Computed values

RPBE predicts that a two-dimensional crystal of MoReS4 (biaxial strain ε∥ = +2.4%) has a D(E) averaged from about 0.2 eV below to about 0.2 eV above EF of 0.447 states/eV per atom.

DFT-LDA predicts that Ni3Cu3Sb2 [Pmm2] has a D(E) averaged from about 0.2 eV below to about 0.2 eV above EF of 0.519 states/eV per atom.

LDA (VWN) gives CrMoN2 [P4/mmm] a D(E) averaged from about 0.2 eV below to about 0.2 eV above EF of 0.780 states/eV per atom, a mean Fermi velocity ⟨vF⟩ of 3.626 10⁵ m/s, a degree of spin polarisation around EF of 13.65 % and a largest local magnetic moment (spin contribution) of 2.166 Bohr magnetons.

DFT (PBE) predicts that KTiOS [Pmm2] has a D(E) averaged from about 0.2 eV below to about 0.2 eV above EF of 0.481 states/eV per atom, a mean Fermi velocity ⟨vF⟩ of 1.794 10⁵ m/s, a degree of spin polarisation around EF of 93.36 % and a largest local magnetic moment (spin contribution) of 0.710 Bohr magnetons.

DFT (PBE) predicts that NaLaPb2O6 [Amm2] (remark: doubtful) has a D(E) averaged from about 0.2 eV below to about 0.2 eV above EF of 0.070 states/eV per atom.

DFT-LDA predicts that Ti2CGe MAX phase (+3% [0001] uniaxial strain, lateral dimensions fixed) (remark: doubtful) has a D(E) averaged from about 0.2 eV below to about 0.2 eV above EF of 0.427 states/eV per atom.

DFT (PBE) gives a two-dimensional crystal of Mo4SSeTe6 (biaxial strain ε∥ = +3%) a D(E) averaged from about 0.2 eV below to about 0.2 eV above EF of 0.301 states/eV per atom.

revPBE gives ZrTiV2N4 [P2/m] ((001) biaxial strain, ε = +2.4%) (remark: doubtful) a D(E) averaged from about 0.2 eV below to about 0.2 eV above EF of 0.579 states/eV per atom.

DFT (PBE) gives CuAl2-type AgIn2 ((001) biaxial strain, ε = +1.6%) (remark: doubtful: the k-mesh, or the interpolation on it, may be too coarse) a D(E) averaged from about 0.2 eV below to about 0.2 eV above EF of 0.439 states/eV per atom, an energy relative to the unstrained structure of 2.437 meV atom⁻¹ and a half-trace of the in-plane stress tensor (compression negative) of 0.854 GPa.

DFT (PBEsol) gives Li4SnSiAs4 [Amm2] a D(E) averaged from about 0.2 eV below to about 0.2 eV above EF of 0.260 states/eV per atom.

DFT (PBEsol) gives HfTiN [Cmmm] (+1.2% [010] uniaxial strain) a D(E) averaged from about 0.2 eV below to about 0.2 eV above EF of 0.460 states/eV per atom, an energy relative to the unstrained structure of 2.331 meV atom⁻¹ and a uniaxial stress (+ tensile, − compressive) of 4.489 GPa.

SCAN gives GeSiCSn [Pmm2] (pressure: 4 GPa) a D(E) averaged from about 0.2 eV below to about 0.2 eV above EF of 0.241 states/eV per atom and a mean Fermi velocity ⟨vF⟩ of 9.000 10⁵ m/s.